crystal & space group & theory & remark & net moment [μB per atom] \\
\hline
LiNiGa2 & Fm-3m & r2SCAN & - & 0.0 \\
NbCoP2 & P-3m1 & r²SCAN+rVV10 & - & 0.0 \\
Cu$_6$Mn$_5$Ti$_{13}$O$_4$ & #166 & r2SCAN & - & 0.1 \\
TiRhCu$_2$O$_6$ & #2 & r2SCAN & the magnetic order is undecided & 0.0 \\
FeZr$_2$ & #139 & r2SCAN & - & 0.5 \\
Ruddlesden-Popper SnSr$_2$O$_4$ & #139 & r2SCAN & - & 0.0 \\
Sc$_5$Ge$_2$ & #2 & r2SCAN & - & 0.0 \\
PrY3H6 & P-3m1 & r²SCANh & 4f moments left out; the magnetic order is undecided & 0.0 \\
Sc$_4$GeS$_3$ & #139 & r2SCAN & - & 0.0 \\
Pd$_4$Ni$_2$Te & #123 & r2SCAN & the magnetic order is undecided & 0.3 \\
Al$_2$NiCa & #63 & r2SCAN & - & 0.0 \\
Sc$_3$B & #164 & r2SCAN & the magnetic order is undecided & 0.2 \\